First-principles data

Crystal  System  Functional  Remark  Effective coordination number (ECoN) of Ca  Maximum displacement of calcium atoms from their ideal sites [Å]  Average Ti bond length [Å]  Shortest Ti–X bond (X = any bonded atom) [Å]  Effective coordination number (ECoN) of Ti  Maximum displacement of titanium atoms from their ideal sites [Å]
coherent, periodic (001) multilayer of perovskite-phase SrTiO3 and CaTiO3  1 and 3 cation planes in turn, stress-free, space group Pmc21  r2SCAN+rVV10  not checked against measurements  8  0.26  1.950  1.894  5.9  0.08